Crystal & Space group & Case & Functional & Remark & Result \\
\hline
B2 RuAl & Pm-3m & -0.75% biaxial strain in the (111) plane & DFT (PBEsol) & - & lowest zone-center optical phonon frequency (negative if imaginary) 317.8 cm⁻¹ \\
hexagonal Ta$_2$SrBa$_3$O$_9$ & P6$_3$/mmc, no. 194 & ε$_{biax}$ = -2.4% in the (10$\bar{1}$0) plane & SCAN & - & orientationally averaged effective hole mass (harmonic average) 2.876 m_0 \\
rhombohedral V$_2$Hf$_3$CN$_4$ & R3m, no. 160 & - & DFT (PBE) & doubtful: the run may have ended in a false, metastable or unconverged electronic or spin state & electronic density of states near the Fermi level (within about 0.2 eV) 0.541 states/eV per atom; degree of spin polarisation around E$_F$ 15.62 %; highest spin magnetic moment among all atomic sites 0.410 μB \\
trigonal GaScCu$_2$O$_4$ & P$\bar{3}$m1, no. 164 & - & hybrid DFT (HSE06) & - & calculated energy band gap 1.7 eV \\
rhombohedral Al$_5$As$_2$Sb$_3$ & R3m, no. 160 & - & DFT (PBE) & - & ρ$_{calc}$ 3.923 g/cc; average nearest-neighbor distance 2.577 angstrom; lattice constant a 4.268 angstrom; unit-cell parameter c 52.31 angstrom; Al-site bond length averaged over the 4 nearest neighbours 2.616 angstrom \\
trigonal Zn$_3$BeSe$_4$ & P3m1, no. 156 & - & PBEsol+D3(BJ) & - & volume 20 Å³ per atom \\
Ga4Al3As7 & Cm & -1.2% biaxial strain in the (100) plane & HSE06@PBE & - & calculated energy band gap 1.9 eV \\
HfTa2C3 & P-3m1 & - & DFT (r2SCAN) & - & volume 12 Å³ per atom \\